Simulation summary

| formula | space group | theory | B0 [GPa] |
|---|---|---|---|
| ordered Ta2.5Nb0.5S2 | #65 | rVV10 | 80 |
| intermetallic ZrNi2Cu | #123 | MACE-MPA-0 (machine-learned potential) | 149 |
| Cs2Ag2TiTe4 (cesium silver titanium telluride) | #21 | GGA-PBEsol | 22 |
| ordered ReS0.75Se1.25 | #156 | HSE06+D3(BJ) | 70 |
| intermetallic Ir5Co | #123 | GGA-PBEsol | 355 |
| Ca2LaAlN (calcium lanthanum aluminum nitride) | #123 | PET-MAD-S 1.6 (machine-learned potential) | 58 |
| KAlTe2 | C2 | GGA-PBEsol | 11 |
| intermetallic MgZrIrRh | #216 | SevenNet-l3i5 (machine-learned potential) | 162 |
| intermetallic Ru3PtAl4 | #47 | GGA-PBEsol | 218 |
| Se5S3 | #1 | rVV10 | 17 |
| LiCuS (lithium copper sulfide) | #187 | LDA | 67 |
| intermetallic TaRu2Co | #123 | PET-OMat-S (machine-learned potential) | 244 |
| Ga4BiSb3 (gallium bismuth antimonide) | #215 | GGA-PBEsol | 49 |
| LaNiB2 (lanthanum nickel boride) | #38 | GGA-PBEsol | 122 |
| PbGe5Si2 | #25 | PET-OMat-S (machine-learned potential) | 55 |
| intermetallic MoRh2 | #71 | GGA-PBEsol | 297 |
| Ba2CdO3 (barium cadmium oxide) | #164 | GGA-PBEsol | 91 |
| VNb2TaC4 | Pmm2 | PET-OMat-S (machine-learned potential) | 286 |
| intermetallic ScZr3 | #123 | GGA-PBEsol | 82 |
| NaAuBaSe2 | P2/c | GGA-PBEsol | 31 |
| Cd5ZnSSe5 | #146 | Stillinger-Weber (force field) | 57 |
| ordered Cs0.4Na0.6H | #12 | HSE | 14 |
| MgCu2GeSe3Te | Cm | SevenNet-l3i5 (machine-learned potential) | 55 |
| intermetallic BaRhZn2 | #166 | GGA-PBEsol | 61 |